First-principles data

| Compound | Case | Functional | Remark | Reverse reaction barrier with respect to separately adsorbed products [eV] |
|---|---|---|---|---|
| splitting of surface-bound HF into fluorine and hydrogen adatoms on the (110) face of molybdenum precovered with 11.6 carbon atoms per square nanometer | 1.12 nm² surface supercell | rev-vdW-DF2 | this method missed its lab check on clean surfaces' barriers; the surface itself rearranges; the layer rearranges into a lower form than its reference; the layer has a lower arrangement that the search missed; counts from the reactant's rearranged layer; the search may have missed a lower arrangement of the layer; may include a further rebuilding of the surface | 2.20 |
| surface reaction NH3_ads → NH2_ads + H_ads on Ru(10-15) with 5.9 × 10¹⁴ cm⁻² of preadsorbed C2H5 | 1.35 nm² surface supercell | r2SCAN+rVV10//rev-vdW-DF2 | the same calculation in rev-vdW-DF2 missed its lab check on clean surfaces' barriers; the layer rearranges into a lower form than its reference; the layer has a lower arrangement that the search missed; the layer rearranges into a higher form than its reference, and a lower one may exist; the search may have missed a lower arrangement of the layer | 1.45 |